Simulation summary

amorphous Ga-Zn-O with Ga:Zn = 5:1, O atom (bonded to 3 Ga at 1.84 to 2.10 Å), undefected host, quenched structure no. 7 | r2SCAN (remark: such values missed their lab check; a learned potential made the glass) | oxygen-17 quadrupolar coupling C_Q: 6.56 MHz | asymmetry parameter η of the electric field gradient tensor: 0.31
amorphous In-Ga-O with In:Ga = 3:1, O atom (bonded to 4 In; 3.99 Å from the defect) at an O vacancy holding one H (charge +1; as H on metal; the missing O was bonded to 4 In; nearest metals In at 2.2 Å, In at 2.4 Å, In at 2.6 Å, In at 2.7 Å and Ga at 2.9 Å) | LAK on r²SCAN geometries (remark: such values missed their lab check; a learned potential made the glass) | oxygen-17 quadrupolar coupling C_Q: -2.59 MHz
amorphous indium gallium zinc oxide with an atomic ratio of In:Ga:Zn = 4:1:1, O atom (bonded to 4 In; 3.42 Å from the defect) at interstitial H (charge -1; as H on metal; nearest metals In at 1.8 Å, In at 3.1 Å, In at 3.4 Å, In at 3.5 Å and In at 3.5 Å) | HSE06 on r²SCAN geometries (remark: such values missed their lab check; a learned potential made the glass; usually not the lowest form at this charge) | oxygen-17 quadrupolar coupling C_Q: 3.81 MHz
amorphous InGaZnO4 (cooled at 3 K/ps), O atom (bonded to 1 Ga and 3 Zn; to 2 Ga and 2 Zn without the defect; 2.49 Å from the defect) at an O vacancy with one H 3.4 Å away (charge -1; as H on metal; the missing O was bonded to 2 Ga and 2 Zn; the metals nearest to the vacant site are Zn at 1.3 Å, Zn at 1.6 Å, Ga at 2.3 Å, In at 2.8 Å and Ga at 3.2 Å) | LAK on r²SCAN geometries (remark: such values missed their lab check; a learned potential made the glass; it may ionize in a larger cell; metals trap two of the electrons, and in HSE06 such forms are almost never as stable as charge +1) | oxygen-17 quadrupolar coupling C_Q: 3.22 MHz
amorphous In-Ga-O with In:Ga = 1:5, O atom (bonded to 4 Ga at 1.96 to 2.19 Å), undefected host, quenched structure no. 3 | HSE06 on r²SCAN geometries (remark: such values missed their lab check; a learned potential made the glass) | oxygen-17 quadrupolar coupling C_Q: -2.12 MHz
amorphous In-Ga-O with In:Ga = 2:1, O atom (bonded to 2 In and 1 Ga; 3.93 Å from the defect) at interstitial H (charge +1; as a hydroxyl; nearest metals In at 2.5 Å, In at 2.5 Å, In at 2.8 Å, In at 3.0 Å and In at 3.1 Å) | HSE06 on r²SCAN geometries (remark: such values missed their lab check; a learned potential made the glass) | oxygen-17 quadrupolar coupling C_Q: 5.91 MHz
amorphous indium gallium zinc oxide with an atomic ratio of In:Ga:Zn = 1:4:1, O atom (neighbours Ga at 1.89 Å (which has 5 O), Ga at 1.97 Å (5 O), Zn at 2.03 Å (4 O), In at 2.29 Å (5 O); 3.65 Å from the defect) at interstitial H (charge -1; as H on metal; nearest metals Ga at 1.8 Å, In at 1.9 Å, Ga at 2.2 Å, Ga at 3.2 Å and Ga at 3.3 Å) | r2SCAN (remark: such values missed their lab check; a learned potential made the glass; usually not the lowest form at this charge; includes a lasting rearrangement of the glass) | oxygen-17 quadrupolar coupling C_Q: 2.74 MHz | asymmetry parameter η of the electric field gradient tensor: 0.49
amorphous In-Ga-O with In:Ga = 1:2, O atom (bonded to 4 In at 2.13 to 2.34 Å), undefected host, quenched structure no. 6 | r2SCAN (remark: such values missed their lab check; a learned potential made the glass) | oxygen-17 quadrupolar coupling C_Q: -3.05 MHz | asymmetry parameter η of the electric field gradient tensor: 0.82